Simulation summary

| compound | system | method | remark | result |
|---|---|---|---|---|
| amorphous Si3N4 with 4.3 NH2 and 4.3 NH per 100 Å² of surface | reaction aniline → NHPh* + H* (by N-H scission, opening one of the surface's Si-N bonds), 1.16 nm² cell | r2SCAN+rVV10 | this method missed its lab check on barriers; its edge-sharing tetrahedra may be unusually reactive; one patch of a glass that a learned potential made; the adsorbed and transition states count from slightly different forms of the surface; the slab has a lower form | activation barrier (from the adsorbed state) 1.58 eV |
| (101) surface of α-cristobalite SiO2 with 4.9 F/nm² | ligand transfer F* + SOCl2 → Cl* + SOFCl, which hands Cl to a top Si atom (originally bonded to 3 O and 1 F), 1.63 nm² cell | HSE06-D3(BJ)//r2SCAN+rVV10 | r2SCAN+rVV10 missed its lab check on barriers | activation barrier (from the adsorbed state) 2.54 eV; transition-state energy (relative to the separated reactants) 2.18 eV; reverse barrier (from the adsorbed products) 1.98 eV; overall barrier (largest rise from any state to a later one, desorption included) 2.54 eV |
| Si(100)-(2×1), with one H on each dimer atom | reaction Si-H* + HfI4 → Si-HfI3* + HI (ligand exchange on a hydrogen-ended surface), 1.18 nm² cell | ωB97M-V//r2SCAN+rVV10 | not checked against measurements | activation barrier (from the adsorbed state) 1.73 eV; transition-state energy (relative to the separated reactants) 1.11 eV; reverse barrier (from the adsorbed products) 0.31 eV; overall barrier (largest rise from any state to a later one, desorption included) 1.77 eV |
| clean Si0.5Ge0.5(001)-(2×1), coherently strained to the Si lattice constant (−2.0%) | reaction SiH4(g) → SiH3* + H* (dissociative adsorption) at the two atoms of one dimer (bare Si and bare Si), 2.36 nm² cell | RPBE//r2SCAN+rVV10 | r2SCAN+rVV10 missed its lab check on barriers; one random arrangement of the alloy | activation barrier (from the adsorbed state) 0.27 eV; transition-state energy (relative to the separated reactants) 0.42 eV; reverse barrier 1.98 eV; overall barrier (largest rise from any state to a later one) 0.42 eV |
| α-phase Al2O3(0001) surface after hydroxylation, with an areal density of bridging OH of 15.3 nm⁻² | reaction O-H* + O-Mg(C5H5)* → (O)2Mg* + CpH (later ligand exchange; following O-H* + MgCp2 → O-Mg(C5H5)* + CpH; the grafted Mg is bonded to one O and two OH of the surface), 1.37 nm² cell | ωB97M-V//r2SCAN+rVV10 | r2SCAN+rVV10 missed its lab check on barriers | activation barrier 1.01 eV; reverse barrier (from the adsorbed products) 0.27 eV; overall barrier (largest rise from any state to a later one, desorption included) 1.65 eV |
| clean (0001) surface of ruthenium | reaction Hf(NMe2)4 → Hf(NMe2)3* + NMe2* (Hf(NMe2)4 = tetrakis(dimethylamido)hafnium), 1.01 nm² cell | optB88-vdW//r2SCAN+rVV10 | r2SCAN+rVV10 missed its lab check on barriers; crowded by its periodic images | activation barrier (from the adsorbed state) 0.65 eV; transition-state energy (relative to the separated reactants) -2.56 eV |
| Ge(110) with H termination away from the reaction site | reaction SbH3(g) → SbH2* + H* (dissociative adsorption) at two bonded surface atoms (bare Ge and bare Ge), 1.36 nm² cell | HSE06-D3(BJ)//r2SCAN+rVV10 | r2SCAN+rVV10 missed its lab check on barriers | activation barrier (from the adsorbed state) 0.63 eV; transition-state energy (relative to the separated reactants) -0.28 eV; reverse barrier 1.99 eV |
| amorphous HfO2 film surface with an areal OH density of 6.7/nm² | reaction O-H* + HfCp2Cl2 → O-Hf(C5H5)2Cl* + HCl (HfCp2Cl2 = dichlorobis(cyclopentadienyl)hafnium), 1.19 nm² cell | ωB97M-V//r2SCAN+rVV10 | r2SCAN+rVV10 missed its lab check on barriers; one patch of a glass that a learned potential made | activation barrier (from the adsorbed state) 0.90 eV; transition-state energy (relative to the separated reactants) -0.62 eV |
| clean GaN(000-1)-2×2 with Ga adatoms | reaction AlCl3(g) → AlCl2* + Cl* (dissociative adsorption; AlCl2 goes to the N rest atom and Cl to the Ga adatom) at an adatom and the nearest rest atom (bare Ga and bare N), 1.05 nm² cell | HSE06-D3(BJ)//r2SCAN+rVV10 | r2SCAN+rVV10 missed its lab check on barriers | activation barrier (from the adsorbed state) 0.60 eV; transition-state energy (relative to the separated reactants) -4.33 eV; reverse barrier 1.21 eV |